Simulation summary

A (100) film of FePt8 (about 8 Å thick ({110} on the underlying cubic axes), with Pd for the outermost Pt) was studied in HSE06 (remark: doubtful), where its work function Φ equals 4.46 eV. Within PBEsol, the (100) facet of NpPd2Ge2 [I4/mmm] (8.2 Å thick film) is found to have a work function Φ of 4.07 eV. Within r2SCAN, the (010) facet of CsBiN [C2/m] (8.1 Å thick film) is found to have a work function Φ of 2.33 eV. Within HSE06, the (001) facet of NiCu2Sn4 [C2/m] (5.1 Å thick film) (remark: doubtful) is found to have a work function Φ of 4.37 eV. A (110) film of Pt3Pd2 (parent-cubic {100} orientation, thickness of about 8 Å, with replacement of the outermost palladium by nickel) was studied in LDA, where its work function Φ equals 5.55 eV. Within r2SCAN, the (0001) facet of Ti6Ta2Mo [P-3] (8.4 Å thick film) is found to have a work function Φ of 3.34 eV. Within r2SCAN, a (010) film of Sc6SiSe5 (≈12-Å-thick layer, film plane {110} in the underlying cubic frame) is found to have a work function Φ of 2.96 eV. The (110) facet of La4PdAg3 [P4/mmm] (10.6 Å thick film) was studied in HSE06, where its work function Φ equals 2.79 eV. Within mBEEF, the (001) facet of TaPt2 [Pnma] (4.3 Å thick film) is found to have a work function Φ of 4.30 eV. Within PBEsol, the (001) facet of CrNi2 [I4/mmm] (16.0 Å thick film) is found to have a work function Φ of 4.57 eV. Within r2SCAN, the (100) facet of Mg5Zr4 [I4/mmm] (9.8 Å thick film) is found to have a work function Φ of 3.28 eV. Within vdW-DF3-opt2, the (010) facet of SrAg2GaSn [Imm2] (6.7 Å thick film) is found to have a work function Φ of 3.96 eV. Within PBEsol, the (110) facet of Nb5Te4 [I4/m] (14.5 Å thick film) is found to have a work function Φ of 3.83 eV. Within rev-vdW-DF2, a sheet of Hf3S2SeTe3 [R3] (number of layers: 4) (remark: doubtful) is found to have a work function Φ of 4.88 eV. Within SCAN+rVV10, Cl substituting for Se in a sheet of TeSe2 (1 in 24) (remark: doubtful) is found to have a work function Φ of 4.78 eV. Within HSE06, the (101) facet of La2Cu2Ga [P4/mbm] (7.0 Å thick film) is found to have a work function Φ of 2.82 eV. Within HSE06, the (101) facet of Rh2Pt [I4/mmm] (10.5 Å thick film) is found to have a work function Φ of 4.86 eV. The (010) facet of HfNb2Sn [P2_1/m] (3.6 Å thick film) was studied in HSE12s, where its work function Φ equals 3.55 eV. Within r2SCAN, the (10-10) surface of ZrAgAl [P-62m] (17.6 Å film) is found to have a work function Φ of 3.70 eV. The (100) surface of SrAg2Al2 [I4/mmm] (6.5 Å film) was studied in HISS, where its work function Φ equals 3.32 eV. Within LDA, the (001) surface of HfPdAu2 [Pmmn] (5.0 Å film) is found to have a work function Φ of 5.02 eV. The (001) facet of TaV2N [C2/m] (8.4 Å thick film) was studied in r2SCAN (remark: doubtful), where its work function Φ equals 3.68 eV. The (110) facet of NbPdGa [I4mm] (10.2 Å thick film) was studied in PBEsol, where its work function Φ equals 4.31 eV. Within r2SCAN+rVV10, the (100) facet of Zr2FeSi2 [P4/mbm] (6.1 Å thick film) is found to have a work function Φ of 3.63 eV. Within r2SCAN+rVV10, the (100) facet of PtNiSi [P4/nmm] (12.4 Å thick film) is found to have a work function Φ of 5.02 eV. Within HSE06, the (10-10) facet of Co4ZnGa3 [R-3m] (5.8 Å thick film) (remark: doubtful) is found to have a work function Φ of 4.43 eV. Within PBEsol, the (110) facet of In3SnBi [C2/m] (8.3 Å thick film) is found to have a work function Φ of 3.94 eV. Within r2SCAN+SOC, the (10-10) facet of IrRhPd [P-3m1] (4.7 Å thick film) is found to have a work function Φ of 5.15 eV. Zn substituting for In in a sheet of InGaTe2 (1 in 9) was studied in vdW-DF-cx (remark: doubtful), where its work function Φ equals 5.13 eV. Within HSE12s, the (0001) facet of Cu3Ge [P6_3/mmc] (12.5 Å thick film) is found to have a work function Φ of 4.71 eV. When Cu3Ge (ε1, orthorhombic, Pmmn) is measured, the work function is 4.47 eV (film, epitaxial on c-plane sapphire, average, calibrated against HOPG, KPFM). The (100) facet of MoCr3Rh4 [I4/mmm] (7.5 Å thick film) was studied in LDA (remark: not the ground state; doubtful), where its work function Φ equals 4.62 eV. Within r2SCAN, the (110) facet of Ti5Ru4Al [P4/mmm] (6.5 Å thick film) is found to have a work function Φ of 4.59 eV.